We ran N12 on Ag2CuInS4 (C2) and found that its DOS near E$_F$ (about ±0.4 eV) is 0.671 states/eV per atom. When NbMoTe$_4$ (P$\bar{3}$m1) (+1% biaxial strain in the (0001) plane) is calculated with HSE06, the DOS near E$_F$ (about ±0.4 eV) is 0.342 states/eV per atom. We ran r²SCAN+D3(BJ) on Zr$_6$P$_3$Se$_4$S$_2$ (C2/m) and found that its DOS near E$_F$ (about ±0.4 eV) is 0.313 states/eV per atom. We ran r2SCAN on CoFeBi2O8 (Cmmm) and found that its DOS near E$_F$ (about ±0.4 eV) is 0.210 states/eV per atom, its spin polarization near the Fermi level is -12.47 % and its largest on-site spin moment is 2.208 μB.